First-principles data

HSE06 predicts that La2Au2SbP in P3m1 has a computed energy band gap of 0.0 eV.
PBEsol gives SbGeSi6 in R3 a computed energy band gap of 0.0 eV.
HISS gives InSbSe₃ in #8 a computed energy band gap of 0.8 eV. In experiments on InSbSe3 (α, orthorhombic), the band gap is 1.1 eV.
HSE06 predicts that VW2CN2 in C2 has a computed energy band gap of 0.0 eV.